Computed values

We ran r²SCAN molecular dynamics on the recoil ejection of MoBr from the surface of clean Mo(110) + 1.2 Br/nm² (kick along the outward normal to the group MoBr as a whole with ligands that it shared with its neighbours, which has 10 Mo-Mo and 2 Br-Mo bonds to the surface and whose Mo lies 2.09 Å below the highest atom, 0.84 nm² cell at 0 K) (remark: this method missed its lab check on differences between elements' cohesive energies; the threshold for a recoil of one of its atoms alone could be quite different) and found that its threshold recoil energy is 9.22 eV and its ratio of the threshold recoil energy to the frozen-atom removal energy is 1.11. We ran ωB97X-D3(BJ) on the reaction of CoCl2 with CH3OH to form Co(CH3O)Cl and HCl in the gas phase and found that its Co-Cl distance (reacting bond in the first reactant) is 2.09 Å, its Co-Cl Mayer bond order (reacting bond in the first reactant) is 1.13, its Hirshfeld charge on the Co in the first reactant is 0.44 e, its H-O distance (reacting bond in the second reactant) is 0.96 Å and its H-O Mayer bond order (reacting bond in the second reactant) is 0.98. We ran r²SCAN+rVV10 on a ferroelectric Pca2_1 Hf0.5Zr0.5O2(001) film sandwiched between O-terminated RuO2(100) electrodes under short-circuit conditions (8 cation planes thick, ordered alloy, rutile RuO2 strained to fit the film, abrupt single-domain model, polarization counted from cubic fluorite, with 1/2 O added and 1/2 H added for each outermost cation at its top interface, polarized toward the top interface, planes counted from the interface that the polarization points away from) (remark: not checked against measurements) and found that its density of states at the Fermi level in cation plane 7 is 0.0019 per eV per cation and its density of states at the Fermi level in cation plane 8 is 0.029 per eV per cation. We ran HSE06 ΔSCF on r²SCAN geometries on Ca on Al's site next to Si on Al's site in alpha-Al2O3 in R-3c (charge -2, atom: O with 1 Si at 1.67 Å, 2 Al at 1.83 to 2.02 Å and 1 Ca at 2.13 Å, 1.7 Å from the defect) (remark: such values missed their lab check) and found that its core-level O 1s binding-energy shift (relative to the perfect crystal) is -0.65 eV. When the reaction Hf(NH3)CpCl* → HfCpCl* + NH3* on Hf/N-terminated HfN(100) is calculated with harmonic transition-state theory on optB88-vdW//rev-vdW-DF2 (remark: the same calculation in rev-vdW-DF2 missed its lab check on barriers), the log10 of the forward rate constant in s⁻¹ (200 °C) is 11.1, the log10 of the forward rate constant in s⁻¹ (300 °C) is 11.4, the log10 of the forward rate constant in s⁻¹ (400 °C) is 11.6 and the log10 of the backward rate constant in s⁻¹ (300 °C, per site at unit coverages) is 4.8. When a Zn atom (bonded to 4 O at 1.97 to 2.15 Å) in non-crystalline Ga-Zn oxide of metal composition Ga:Zn = 1:5 (defect-free, melt-quenched sample 5) is calculated with HSE06 on r²SCAN geometries (remark: such values missed their lab check; a learned potential made the glass), the quadrupole coupling C_Q of ⁶⁷Zn is 28.9 MHz. When the ligand transfer F* + AlCl3 → Cl* + AlFCl2, which hands Cl to a top In atom (originally bonded to 6 F) on InF3(01-12) (1.17 nm² cell) is calculated with RPBE//r²SCAN+rVV10 (remark: not checked against measurements), the energy of the most strongly bound state found (relative to the separated reactants) is -1.68 eV and the reaction energy (from the most strongly bound state found to the separated products) is 1.25 eV. We ran DFT (r2SCAN) on the bound N–vacancy pair, with the vacancy on the C site, in TiC (titanium carbide) in Fm-3m, No. 225 (N adjacent to 6 Ti, relative to the defect-free crystal and gas-phase N2, pure C as reservoir for the removed C) (remark: not checked against measurements) and found that its solution energy (without zero-point energy) is -2.22 eV and its solution energy (with zero-point energy) is -2.20 eV. We ran harmonic transition-state theory on RPBE//rev-vdW-DF2 on the elementary step SiH4* → SiH3* + H* on the Si-terminated (110) surface of Mo3Si at a preadsorbed Si coverage of 17.7 nm⁻² (1.35 nm² surface supercell) (remark: the surface itself rearranges; the layer rearranges into a lower form than its reference; the saddle has no imaginary mode on a rigid slab; the search may have missed a lower arrangement of the layer) and found that its log10 of the backward rate constant in s⁻¹ (300 °C, per site at unit coverages) is -0.7. We ran PBEsol ΔSCF on r²SCAN+rVV10 geometries on an F atom (bonded to Si of the surface) of reacted BF3 (split into BF2 (on N and Si) and F (on Si)) on bare β-Si3N4(0001) (coverage 0.67 per nm²) (remark: not checked against measurements; the surface is metastable, as it has a lower form; other products may be lower) and found that its core-level F 1s binding-energy shift (relative to F bonded to B in gaseous BF3) is -2.88 eV. When the gas-phase ion-pair formation e⁻ + Cu(acac)(NMe3) → Cu(acac)⁻ + NMe3⁺ + e⁻ (acac: acetylacetonato) is calculated with B2GP-PLYP-D3(BJ)//ωB97X-D3(BJ) (remark: not checked against measurements), the thermochemical threshold energy at 0 K is 8.82 eV. We ran DFT (r2SCAN) on an O atom (bonded to 3 Ga; to 4 Ga without the defect; 2.71 Å from the defect) at an O vacancy holding two H (charge 0; as two H on metals; the missing O was bonded to 2 Ga and 1 Zn; nearest metals Ga at 2.0 Å, Zn at 2.0 Å, Ga at 2.3 Å, Ga at 3.2 Å and Ga at 3.2 Å) in non-crystalline Ga-Zn oxide of metal composition Ga:Zn = 2:1 (remark: not checked against measurements; a learned potential made the glass; with the core hole its sign may differ) and found that its initial-state O 1s binding-energy shift (relative to its element's mean in the defect-free film) is 0.27 eV and its initial-state O 1s binding-energy shift (relative to the same atom without the defect) is 0.05 eV. When RuCp2 adsorbed on Si(111), with one F on each top Si atom (non-dissociative adsorption, θ = 0.87 nm⁻²) is calculated with r²SCAN+rVV10 (remark: not checked against measurements; the gap nearly closes, so it's sensitive to the cell and method; an idealized termination), the adsorption energy (negative if bound) is -0.38 eV. When the electron-impact fragmentation of VCl3(NiPr2) gas into a rearranged VCl2(NiPr2)⁺ cation and the atomic anion Cl⁻ is calculated with ωB97M-V//ωB97X-D3(BJ) (remark: not checked against measurements; a ground state's spin is unsure), the thermochemical threshold energy at 0 K is 7.40 eV. We ran ωB97M-V/C-PCM//B3LYP-D4 on HF2⁻ attack cleaving the Si–O bond of Si(CH3)2–O in the cyclic cluster Si(CH3)2O(SiH2O)3 modelling a low-k organosilicate, in aqueous solution (extra explicit waters: 3, etchant: 1 M, mechanism: associative) (remark: this method missed its lab check) and found that its Gibbs energy barrier at 25 °C (largest rise from the reactants or any minimum reached first) is 79.5 kJ/mol and its log10 of the Eyring rate per bond in s⁻¹ (25 °C, 1 mol/L of etchant) is -1.1. When the band of the O-H stretch of weakly hydrogen-bonded OH bonded to two Zn (one mode per cell) at the reacting site before the step O-H* + O-MoO2Cl* → (O)2MoO2* + HCl (earlier: MoO2Cl2 binds at O-H and loses Cl as HCl) on amorphous InGaZnO4 with 6.9 OH per nm² (1.2 nm² cell) is calculated with rev-vdW-DF2 (remark: not checked against measurements; one small patch, and a learned potential made the glass), the infrared intensity (per cell, field normal to the surface) is 33 km/mol.